Calculated properties

LAK on r²SCAN geometries gives an H atom (neighbours Zn at 1.65 Å (which has 3 O), Ga at 1.76 Å (3 O); nearest O at 2.73 and 2.75 Å; H at 2.27 Å) at an O vacancy holding two H (charge 0; as two H on metals; the missing O was bonded to 2 In, 1 Ga and 1 Zn; nearest metals Ga at 1.7 Å, Zn at 2.0 Å, In at 2.2 Å, In at 2.6 Å and Zn at 3.3 Å) in amorphous InGaZnO4 (cooled at 3 K/ps) (remark: such values missed their lab check, which had only other elements; a learned potential made the glass) a ²H quadrupole coupling constant C_Q of 0.058 MHz and an asymmetry parameter η of the electric field gradient tensor of 0.43.